Formula & System & Theory & Remark & Areal density of Al(film)–Pt(electrode) contacts [per nm²] & Minimum Al(film)–Pt(electrode) interatomic distance d$_{min}$ [Å] & Average contact length d$_{avg}$ from aluminum in the film to platinum in the electrode [Å] & Areal density of Sc(film)–Pt(electrode) contacts [per nm²] & Minimum Sc(film)–Pt(electrode) interatomic distance d$_{min}$ [Å] & Average contact length d$_{avg}$ from scandium in the film to platinum in the electrode [Å] \\
\hline
wurtzite Al$_{0.67}$Sc$_{0.33}$N(0001) capacitor with short-circuited Mo(110) electrodes & 8 cation planes thick, ordered alloy with zigzag chains of the rarer cation, bcc Mo strained to fit the film, abrupt single-domain model, with Pt in place of the metal of the electrode's first plane at its top interface, polarized toward the top interface, at the interface that the polarization points toward & r2SCAN+rVV10 & not checked against measurements; an electrode reconstructed & 10.9 & 2.52 & 2.69 & 10.9 & 2.70 & 2.98 \\